Calculated properties

Calculations on tetragonal CuPdSrGe2 (I-4m2) (at 8 GPa) with r²SCAN yield a change in volume of -7.578 %.
With r²SCAN, we obtain for In4Al4NAs7 (R3m) (at 1 GPa) a change in volume of -1.371 %.
Calculations on trigonal Al3Ga2InSb6 (P3m1) (at 2 GPa) with HSE yield a change in volume of -3.436 %.
Calculations on Be2CuAlTe4 (I-42m) (at 1.5 GPa) with r²SCAN yield a change in volume of -2.424 %.
Calculations on trigonal AlB2P3 (P3m1) (at 4 GPa) with r²SCAN yield a change in volume of -2.983 %.
With GGA-PBEsol, we obtain for tetragonal SnIn (P4/mmm) (at 1 GPa) a change in volume of -1.900 %.
With GGA-PBEsol, we obtain for hexagonal ordered Mg0.5Zn0.5O (P-6m2) (at 4.5 GPa) a change in volume of -2.887 %.
Calculations on tetragonal Ga2InP3 (I-4m2) (at 2 GPa) with r²SCAN yield a change in volume of -2.314 %.
Calculations on 4H-silicon carbide (P63mc) (at 7.5 GPa) with r²SCAN yield a change in volume of -3.057 %.
Calculations on rhombohedral NaNCO (R3m) (at 7.5 GPa) with r²SCAN yield a change in volume of -15.81 %.
With r²SCAN, we obtain for low quartz (silica) (at 8 GPa) a change in volume of -13.25 %.
With r²SCAN, we obtain for AlB2N3 (I-4m2) (at 1.5 GPa) a change in volume of -0.476 %.
Calculations on tetragonal HfCo2Si2 (I4/mmm) (at 2 GPa) with GGA-PBEsol yield a change in volume of -0.945 %.
Calculations on CoPdO2 delafossite (at 5 GPa) with r²SCAN yield a change in volume of -2.118 %.
Calculations on CuAu-ordered Ga0.5Al0.5N (at 12 GPa) with GGA-PBEsol yield a change in volume of -5.340 %.
Calculations on TiP-type zirconium monoarsenide (at 5 GPa) with r²SCAN yield a change in volume of -3.620 %.